First-principles data

According to r2SCAN+D3(BJ), a sheet of SnSSe (P3m1) (layer count 2) has an E$_{vac}$ − E$_{VBM}$ of 6.54 eV.
At the DFT (PBE) level, a neutral gold vacancy (VAu) in MgBe$_4$Au$_3$ (R3) (supercell of 32 atoms) (remark: doubtful: a reported test of magnetic order or of stability may not show what is said of it) shows a maximum host-atom displacement of 1.185 angstrom.
According to DFT (PBEsol), zinc at the aluminum position (ZnAl) (next to 3 As and 1 Sb) in Al$_2$AsSb (R3m) (substitution level 1/16) has a ΔE$_{sub}$ of 0.63 eV.
According to MACE-MPA-0 (machine-learned potential), B$_3$P$_2$N (Cmc2$_1$) has a volume per atom of 10.3 A^3/atom.